formula  space group  case  functional  remark  result  experiment
Rb4H4TeSSe2  Cm  -  DFT (r2SCAN)  -  cell volume per atom 30.2 A^3/atom  -
BaTiNb2O8  P-3m1  +3% uniaxial strain along [11-20], other dimensions held  DFT (r2SCAN)  -  lowest optical phonon frequency at Γ (imaginary shown as negative) -29.46 cm-1; mean electronic dielectric constant ε$_{∞}$ 3.834; long-wavelength index of refraction (isotropic average) 1.958  -
zinc oxide (ZnO)  P6$_{3}$mc, #186  -  DFT (r2SCAN)  doubtful  mean electronic dielectric constant ε$_{∞}$ 4.486; long-wavelength index of refraction (isotropic average) 2.118  ZnO (wurtzite, P63mc): electronic permittivity = 3.75, refractive index = 2.029 (300 K, one of two principal indices)
tantalum monoxide (TaO)  P4/nmm, #129  -1.2% uniaxial strain along [001]  optPBE-vdW  -  DOS near E$_{F}$ (about ±0.2 eV) 0.633 states/eV per atom; avg. Fermi velocity v$_{F}$ 4.102 10⁵ m/s  -